Calculated properties

monoclinic cadmium tin oxide (CdSnO2) [Pm] / PBE+D3(BJ) / calculated density: 6.390 g/cm^3 / mean nearest-neighbour distance: 2.140 Å / lattice parameter along the a axis: 5.098 Å / lattice parameter b: 3.487 Å / cell length c: 11.55 Å / lattice angle β of the conventional cell: 92.21 deg
tetragonal chromium tantalum nitride (CrTaN2) [P4/mmm], FM state / TPSS / magnetic moment: 0.59 μB per atom
hexagonal tungsten digermanide [P6222] / SevenNet-0 (machine-learned potential) / average volume per atom: 15.4 Å³/atom
monoclinic SnSi2O6 [C2], ε_biax = +2.4% in the (100) plane / PBEsol (remark: doubtful) / orientationally averaged effective hole mass (harmonic average): 3.464 m_0
gaspéite (nickel(II) carbonate) / LAK / computed band gap E_g: 3.34 eV
B3 aluminium antimonide, ε_biax = -1.5% in the (001) plane / PBEsol / elastic strain energy: 3.367 meV per atom / half-trace of the in-plane stress tensor (compression negative): -1.284 GPa
α-cobalt sulphate, under 1.5 GPa / PBE / highest spin moment of any atom: 2.488 Bohr magnetons [expt.: CoSO4 (CrVO4 type, Cmcm) at ambient pressure: ordered moment = 3.3 μB (for Co)]
rhombohedral indium gallium aluminum nitride (In2GaAl2N5) [R3m] / LDA / formation energy: -0.85 eV per atom
monoclinic zirconium platinum sulfide (ZrPtS4) [C2/m], ε_biax = +1.5% in the (100) plane / optB88-vdW / average volume per atom: 21.3 Å³/atom
Cd2SnMgO4 [Pmm2] / PET-MAD-S 1.6 (machine-learned potential) / average volume per atom: 15.6 Å³/atom
trigonal indium gallium arsenide (In2GaAs3) [P3m1], (0001)-plane biaxial strain: +4.5%, cell clamped out of plane / PET-OMat-S+D3(BJ) (machine-learned potential) (remark: without LO-TO splitting) / highest phonon wavenumber at q = 0 (without LO–TO splitting): 226 cm^-1
tetragonal gallium aluminum antimonide (GaAlSb2) [P-4m2], ε_biax = -3% in the (001) plane / LDA / computed band gap E_g: 0.18 eV
tetragonal cesium mercury arsenide (CsHg4As3) [P4/mmm] / LAK / D(E) averaged from about 0.2 eV below to about 0.2 eV above E_F: 0.300 states/eV per atom
AsVSe4 [P-6m2] / PBE+D3(BJ) (remark: doubtful) / Fermi-level density of states: 0.288 states/eV per atom
Fe3Au [Pm-3m] / PBEsol / D(E) averaged from about 0.2 eV below to about 0.2 eV above E_F: 0.933 states/eV per atom / near-E_F spin polarization: -66.38 % / Voigt–Reuss–Hill shear modulus: 79.74 GPa / E_Hill: 211.5 GPa / elastic stiffness c11: 259.0 GPa / elastic stiffness c12: 174.7 GPa
orthorhombic intermetallic Pd3Cu [Pmmm] / EAM (force field) / bulk modulus: 179 GPa